Calculated properties

DFT (r2SCAN) run on PdSeBr (C2/m) (remark: doubtful: it includes the strain energy of another functional's geometry) finished: formation energy = -0.45 eV/atom
PET-MAD-S 1.6 (machine-learned potential) run on Pb3ZnS4 (R-3m) (remark: without LO-TO splitting) finished: highest zone-center phonon = 264 cm-1
hybrid DFT (HSE06) run on Pb₂ZrO₂Se₂ (I4/mmm), +2% uniaxial strain along [110] finished: electron effective mass = 0.29 m_e
hybrid DFT (HSE06) run on rubidium thallium silver telluride (RbTlAg₂Te₂) (P3̄m1) finished: volume = 32.9 Å³/atom
r2SCAN+D3(BJ) run on InGa7Se7S (P3m1), at 6 GPa finished: volume = 21.8 Å³/atom
DFT-PBEsol run on ordered MgAs₀.₅P₃.₅ (P1) finished: volume = 19.8 Å³/atom
DFT (r2SCAN) run on strontium copper oxide (SrCu₂O₂) (I4₁/amd), -1.5% biaxial strain in the (100) plane finished: electron effective mass = 0.33 m_e
DFT-PBEsol run on yttrium iron carbide (Y₂FeC) (Immm), spins alternating (001) planes finished: density of states within about 0.4 eV of the Fermi level = 0.863 states/eV per atom, largest spin moment on one atom = 0.714 μB, energy relative to the ferromagnetic start = 7.02 meV per Fe atom
GAM run on chromium vanadium niobium nitride (Cr₂VNb₂N₅) (P1), P1 order finished: magnetic moment = 0.69 μB/atom
GFN1-xTB (tight binding) run on intermetallic TaAg₈ (I4/mmm), +1.6% biaxial strain in the (001) plane finished: energy relative to the unstrained cell = 1.444 meV/atom, mean in-plane stress, positive in tension = 0.764 GPa
hybrid DFT (HSE06) run on Mg₂SiSe₄ (P3̄m1) finished: onset of strong absorption (10 per μm) = 4.160 eV, reflectance at 589 nm = 18.26 %, refractive index at 589 nm = 2.493, extinction coefficient at 589 nm = 0.001, refractive index at 193 nm = 2.651, extinction coefficient at 193 nm = 1.538
B1WC run on SiC (P3m1), +2% uniaxial strain along [1-100] finished: onset of strong absorption (10 per μm) = 5.626 eV, reflectance at 589 nm = 19.16 %, refractive index at 589 nm = 2.557, extinction coefficient at 589 nm = 0.000, refractive index at 193 nm = 3.832, extinction coefficient at 193 nm = 0.645 [lab value: unstrained SiC (phase not stated): refractive index = 2.654]
vdW-DF2 run on W₂ZrS₅Te (Cm) finished: volume = 23.8 Å³/atom
DFT-PBEsol run on magnesium cobalt copper boride (MgCoCu₂B) (P4/mmm) finished: volume = 11.7 Å³/atom
r2SCANh run on Hg4ZnSeTe4 (R3m), on the lattice of Cd4ZnSeTe4 finished: computed band gap = 0.00 eV
vdW-DF-C09 run on TiWAl6 (C2/m) (remark: doubtful: it includes the strain energy of another functional's geometry) finished: formation energy = -0.28 eV/atom
MACE-MPA-0 (machine-learned potential) run on potassium lithium manganese chloride (KLiMnCl₆) (P312) (remark: without LO-TO splitting) finished: highest zone-center phonon = 326 cm-1
hybrid DFT (HSE06) run on rubidium chloride (RbCl₂) (I4/mmm), -1.5% biaxial strain in the (110) plane finished: computed band gap = 4.18 eV
DFT (r2SCAN) run on scandium aluminum indium fluoride (Sc₃AlIn₂F₁₄) (Imm2) finished: onset of strong absorption (10 per μm) = 4.612 eV, reflectance at 589 nm = 7.274 %, refractive index at 589 nm = 1.739, extinction coefficient at 589 nm = 0.000, refractive index at 193 nm = 1.396, extinction coefficient at 193 nm = 0.890
DFT (r2SCAN) run on BaSrZr2O6 (Imm2) finished: volume = 14.4 Å³/atom
DFT (r2SCAN) run on ordered Hf₀.₂₅Zr₀.₂₅Ti₀.₅O₂ (Pm) finished: electron effective mass = 1.38 m_e
MACE-MPA-0 (machine-learned potential) run on B5AlSb3As3 (P3m1) (remark: doubtful: the cell is unstable against strain in DFT) finished: bulk modulus = 111 GPa
RS-DDH run on C₄H₉NO₄S (Pc) finished: computed smallest direct gap = 7.840 eV
DFT-PBEsol run on ordered In₀.₆Al₀.₄Sb₀.₄As₀.₆ (Imm2) finished: volume = 28.4 Å³/atom